Crystal & Symmetry & Method & Result \\
\hline
Bi2LaY & C2/m & r²SCAN+SOC & electronic density of states near the Fermi level (within about 0.4 eV) 0.172 states/eV per atom \\
MoP2Ti & P-3m1 & MACE-MPA-0 (machine-learned potential) & average volume per atom 14.5 Å³/atom \\
NOTi4 & P2/m & MACE-MPA-0 (machine-learned potential) & average volume per atom 12.3 Å³/atom \\
As2InNaO7 & C2 & WC & heat of formation -1.41 eV per atom \\